First-principles data

## PbSn4Te5 (R-3m)
HSE06 results
calculated electronic band gap: 0.41 eV

## AgBC₄N₄ (P4̄3m), -0.8% (001) biaxial strain
LDA results
total energy per atom referenced to zero strain: 0.046 meV per atom
average in-plane stress (tensile positive): -0.055 GPa